DFT results

PBEsol on HSE06 geometries gives the vacancy–lithium complex (Va<sub>N</sub>–Li<sub>Al</sub>) in AlN (charge 0, spin 1/2, about Cs symmetry, nucleus: Al with 3 N at 1.84 to 1.85 Å, with the most spin, mean of 2 alike) (remark: the isotropic part lacks core polarization) an isotropic ²⁷Al hyperfine coupling a of 99.3 MHz and an axial ²⁷Al hyperfine coupling b (A∥ = a + 2b) of 15.0 MHz.